At the rev-vdW-DF2 level, ordered Sn₀.₅Ge₀.₅S₀.₅Te₀.₅ in R3m ([11̄00]–[0001] shear strain: +1.12%) shows a m_h* (harmonic average over directions) of 0.127 m0, an elastic strain energy of 0.344 meV atom⁻¹ and a stress in shear of 0.370 GPa.

According to DFT-r2SCAN, ZrSrO₃ in P6₃/mmc has a m_h* (harmonic average over directions) of 1.635 m0.

At the DFT-PBEsol level, Pt₃PdTi₄Ge₄ in P4̄3m shows a m_h* (harmonic average over directions) of 0.698 m0, a Voigt–Reuss–Hill shear modulus of 61.96 GPa, a polycrystalline Young's modulus (Hill) of 165.0 GPa, a second-order elastic constant C11 of 216.1 GPa and a second-order elastic constant C12 of 136.6 GPa.

At the DFT-r2SCAN level, Al5P3N2 in R3m (remark: doubtful: the gap is so narrow that the bands may be inverted) shows a m_h* (harmonic average over directions) of 0.421 m0.